bare molybdenum(110) versus amorphous SiO2, OH coverage 4.1 nm⁻², initial uptake of dicarbonyl(methylcyclopentadienyl)(nitrosyl)molybdenum after the inhibitor acetylacetone (enol) (100 Pa; a layer with a one-molecule gap in each cell wherever it stays), precursor at 10 Pa by transition-state theory on optB88-vdW//r2SCAN+rVV10 (no better than guessing on published processes) (remark: r2SCAN+rVV10 missed its lab check on sticking probabilities; first steps on ideal surfaces, not a film's selectivity; one patch of a glass that a learned potential made; the limits are for a further step that takes 1 s or no time; the slab has a lower form; this approach missed its lab check on selectivity; uptake on Mo(110) may be too high) -> lower limit of log10 of the uptake-rate ratio Mo(110)/SiO2 at 150 °C 0.0, upper bound on log10 of the uptake-rate ratio, Mo(110) to SiO2, at 150 °C 11.1